At the DFT-r2SCAN level, the O_{Sb} defect in zincblende GaSb (F4̄3m) (charge state +1, C_3v symmetry) shows a mean distance from O to 3 Ga neighbours (for the defect's O, 64-site cell, one k-point) of 2.026 Å and a net spin moment of 0 μB.